Calculated properties

Formula, Symmetry, System, Functional, Shortest bond length of O at the dislocation core [Å], Loewdin partial charge of the oxygen atom at the dislocation core [e], Distance of the lowest-energy site from the dislocation core centre [Å], Excess Voronoi cell volume at its preferred segregation site in the solute-free core [%]
iridium (Ir), #225, "oxygen interstitial at the 60-degree dislocation with a 1/2⟨110⟩ Burgers vector, b = 1/2⟨110⟩, line direction ⟨110⟩, slip plane (111), defect spacing of 8.1 Å along the line", DFT-PBEsol, 1.98, -0.63, 3.5, 5.3